Simulation summary

crystal & space group & observed & theory & remark & result \\
\hline
CaCu6Al5 & Fddd & - & r2SCAN meta-GGA & - & Ca 3d projected DOS at the Fermi level (states/eV per Ca atom) 0.31; Cu 3d projected DOS at the Fermi level (states/eV per Cu atom) 0.069; Al 3p projected DOS at the Fermi level (states/eV per Al atom) 0.26 \\
Ba-Ag-Au-In compound Ba$_{2}$Ag$_{4}$Au$_{3}$In & P-4m2, #115 & - & r2SCAN meta-GGA & - & mean atoms-in-molecules (AIM) basin volume for Ba 26.7 Å³; mean atoms-in-molecules (AIM) basin volume for Ag 22.3 Å³; mean atoms-in-molecules (AIM) basin volume for Au 27.2 Å³; mean atoms-in-molecules (AIM) basin volume for In 23.5 Å³ \\
Hf2Nb2Pd & I4/mmm & - & r2SCAN meta-GGA & - & free-carrier plasma frequency 4.80 eV; v$_{F}$,rms 4.53 ×10⁵ m/s; ρλ 10.0 ×10⁻¹⁶ Ω m²; lowest free-carrier plasma energy 3.66 eV; maximum plasma frequency 5.28 eV; product of resistivity and electron mean free path along the most favourable axis 8.41 ×10⁻¹⁶ Ω m² \\
samarium uranium nitride (Sm$_{2}$UN$_{4}$) & Pbam, #55 & - & r2SCAN meta-GGA & - & principal EFG component V$_{zz}$ at the U site -52.3 ×10²¹ V/m²; asymmetry parameter of the electric field gradient at U 0.68 \\
yttrium rhodium silicide (Y$_{2}$Rh$_{12}$Si$_{7}$) & P-3, #147 & - & r2SCAN meta-GGA & metallic, and in good metals electrons carry most of the heat & Pugh's ratio B/G 2.20; P-wave velocity V$_{P}$ 6.20 km s⁻¹; transverse acoustic velocity 3.30 km s⁻¹; mean sound velocity v$_{m}$ 3.69 km s⁻¹; Debye characteristic temperature 448 K; minimum lattice thermal conductivity 1.2 W/mK \\
strontium ruthenium germanide (SrRu$_{2}$Ge$_{2}$) & I4/mmm, #139 & - & r2SCAN meta-GGA & - & mean imaginary dielectric constant ε₂ due to interband transitions at wavelengths of 800 to 2500 nm 27 \\
In-Ga-Bi compound In$_{15}$GaBi$_{4}$ & P4/mmm, #123 & - & r²SCAN+rVV10 & - & mean atoms-in-molecules (AIM) basin volume for In 25.8 Å³; mean atoms-in-molecules (AIM) basin volume for Ga 22.3 Å³; mean atoms-in-molecules (AIM) basin volume for Bi 32.1 Å³ \\
Y-Mg-Ru compound YMgRu & P2$_{1}$/c, #14 & - & r2SCAN meta-GGA & - & mean atoms-in-molecules (AIM) basin volume for Y 17.5 Å³; mean atoms-in-molecules (AIM) basin volume for Mg 9.1 Å³; mean atoms-in-molecules (AIM) basin volume for Ru 38.4 Å³ \\
La-Pd compound LaPd & Pnma, #62 & - & r2SCAN meta-GGA & - & La 5d projected DOS at the Fermi level (states/eV per La atom) 0.85; La 4f projected DOS at the Fermi level (states/eV per La atom) 0.076; Pd 4d projected DOS at the Fermi level (states/eV per Pd atom) 0.10 \\
Mg-Cu compound Mg$_{3}$Cu$_{2}$ & P4/mbm, #127 & - & r2SCAN meta-GGA & - & Cu 3d orbital occupancy per atom 9.9; centre of gravity of the occupied Cu 3d states with respect to the Fermi energy -3.21 eV \\
Na$_{2}$GaBSe$_{4}$ & I-4, #82 & - & r²SCAN shifted to the HSE06 gap & - & energy at which direct absorption first reaches 1 per micrometre 3.28 eV; theoretical blueshift of the absorption onset from the bandgap 0.17 eV; energy at which direct absorption first reaches 10 per micrometre 4.00 eV; direct-transition absorption coefficient α(589 nm) 0.00 per μm; ideal PCE at 0.5 μm absorber thickness (direct transitions only) 2.3 % \\
Sr-Ca-Ga compound SrCaGa & Pnma, #62 & - & r2SCAN meta-GGA & - & free-carrier plasma frequency 1.90 eV; v$_{F}$,rms 2.69 ×10⁵ m/s; ρλ 41.6 ×10⁻¹⁶ Ω m²; lowest free-carrier plasma energy 1.32 eV; maximum plasma frequency 2.57 eV; product of resistivity and electron mean free path along the most favourable axis 26.5 ×10⁻¹⁶ Ω m² \\
rubidium lead sulfide (Rb$_{2}$Pb$_{2}$S$_{3}$) & C2/c, #15 & - & r²SCAN+rVV10 shifted to the HSE06 gap & - & refractive index for 589 nm light polarised parallel to the b-axis 2.47; index of refraction at 589 nm approximately perpendicular to the bc-plane 2.49; index of refraction at 589 nm for light polarized 6° from the c-axis 2.72 \\
lutetium nickelate & Imma, #74 & LuNiO3 (monoclinic P21/n, P21/c): ordered moment 1.4 μB (for Ni, larger-moment Ni site, charge-ordered) & HSE06 hybrid DFT & - & maximum absolute local magnetic moment on Ni (atomic-sphere integration) 1.14 μ_B \\
Ti-Pd-Au compound Ti$_{2}$Pd$_{5}$Au & Pbam, #55 & - & r2SCAN meta-GGA & - & maximum spin moment within an atomic sphere 0.59 μ_B; stabilization energy of the best altermagnetic state over the best competing magnetic state -26 meV per magnetic atom \\
Ba$_{5}$GeSi$_{2}$ & I4/mcm, #140 & - & r2SCAN meta-GGA & - & reflectivity (450 nm) 36 %; reflectivity (550 nm) 46 %; reflectivity (633 nm) 44 %; reflectivity (650 nm) 44 % \\
Y-Au-Zn-Ga compound YAu$_{2}$ZnGa & I-4m2, #119 & - & r2SCAN meta-GGA & - & real part of the relative permittivity at 633 nm -8.4; imaginary part of the dielectric function at 633 nm 12 \\
Y-V-Ni-Sn compound YVNi$_{2}$Sn$_{2}$ & Pmn2$_{1}$, #31 & - & r2SCAN meta-GGA & - & density of states effective mass for electrons 2.3 m0; effective density of states in the conduction band at 300 K 8.6e+19 per cm³; energy difference between the first and second conduction bands 0.00 eV; m$_{h}$ 1.5 m0; effective hole mass for density of states calculations 2.4 m0; effective DOS N$_{v}$ (T = 300 K) 9.1e+19 per cm³ \\
tin(II) sulfide & P2$_{1}$2$_{1}$2$_{1}$, #19 & - & r²SCAN+rVV10 & - & C$_{11}$ 66.5 GPa; C$_{12}$ 7.3 GPa; C$_{13}$ 10.6 GPa; C$_{22}$ 55.7 GPa; C$_{23}$ 9.0 GPa; C$_{33}$ 37.6 GPa \\
AlNSCl3 & P21/c & - & r²SCAN+SOC & - & hole-band spin splitting 0.00 meV; spin-splitting coefficient α$_{VB}$ 0.00 eV Å; spin splitting of the conduction band 0.00 meV; linear spin-splitting coefficient of the conduction band 0.00 eV Å \\
Ra3(AsO4)2 & R-3m & - & r²SCAN shifted to the HSE06 gap & - & energy at which direct absorption first reaches 1 per micrometre 6.14 eV; theoretical blueshift of the absorption onset from the bandgap 0.36 eV; energy at which direct absorption first reaches 10 per micrometre 6.91 eV; direct-transition absorption coefficient α(589 nm) 0.00 per μm; ideal PCE at 0.5 μm absorber thickness (direct transitions only) 0.0 % \\
Ni-Al compound Ni$_{8}$Al & I4/mmm, #139 & - & r2SCAN meta-GGA & - & average Ni Bader charge -0.26 e; average Al Bader charge 2.10 e \\
Ni3(PO4)2 & P21/c & - & r²SCAN+U & - & VB1–VB2 splitting in the spin channel of the VBM 0.01 eV \\
Zr-Mn-Rh compound Zr$_{2}$MnRh & Fm-3m, #225 & - & r2SCAN meta-GGA & - & Zr 4d projected DOS at the Fermi level (states/eV per Zr atom) 0.90; Mn 3d projected DOS at the Fermi level (states/eV per Mn atom) 1.47; Rh 4d projected DOS at the Fermi level (states/eV per Rh atom) 0.43 \\
hafnium iron germanide (Hf$_{2}$FeGe) & P2$_{1}$/m, #11 & - & r2SCAN meta-GGA & - & total magnetic moment per atom 0.00 μB per atom \\
SrY3 & P-6m2 & - & r2SCAN meta-GGA & - & first-neighbor distance r(Y–Y) 3.56 Å; first-neighbor distance r(Sr–Sr) 3.75 Å \\
scandium cobalt germanide (ScCoGe$_{3}$) & Cmmm, #65 & - & r2SCAN meta-GGA & - & unscreened plasma energy of the conduction electrons 3.76 eV; lowest bare plasma energy over all polarisations 2.70 eV; lowest plasmon frequency 17.27 eV; solar absorptance of an opaque sample 50 %; luminous transmittance of a 10 nm thick film 21 %; hyperbolic bandwidth 0.00 eV \\
Ca$_{2}$Mn(BO$_{3}$)$_{2}$ & P-1, #2 & - & r²SCAN+U & - & Néel point 9.8 K; mean-field ordering temperature 21 K; Curie–Weiss temperature -25 K; bandwidth of spin-wave excitations 2.3 meV; maximum magnon propagation speed 1.6 km s⁻¹; minimum spin-wave velocity 0.21 km s⁻¹ \\
Y4C2BiSb & P-6m2 & - & r2SCAN meta-GGA & - & principal EFG component V$_{zz}$ at the C site 0.38 ×10²¹ V/m²; asymmetry parameter of the electric field gradient at C 0.00; principal EFG component V$_{zz}$ at the Bi site -81.0 ×10²¹ V/m²; asymmetry parameter of the electric field gradient at Bi 0.00; Bi quadrupolar coupling constant C$_{Q}$ (absolute value) 826 MHz; highest Bi NQR frequency 138 MHz \\
NaLiGeBr4 & Imma & - & r²SCAN+rVV10 & - & E$_{hull}$ 28 meV/atom; atomisation energy per atom 3.04 eV/atom; density 3.65 g/cc \\
Y5BTe4 & I4 & - & r²SCAN+rVV10 & - & average Y Bader charge 1.67 e; average B Bader charge -2.47 e; average Te Bader charge -1.47 e \\
copper tin sulfide (CuSn$_{2}$S$_{4}$) & Fd-3m, #227 & - & r2SCAN meta-GGA & - & imaginary part of the interband dielectric function at 0.5 eV 1.4; imaginary part of the interband dielectric function at 0.75 eV 2.3; imaginary part of the interband dielectric function at 1 eV 0.30; imaginary part of the interband dielectric function at 1.25 eV 0.39; imaginary part of the interband dielectric function at 1.5 eV 3.0; imaginary part of the interband dielectric function at 2 eV 5.1 \\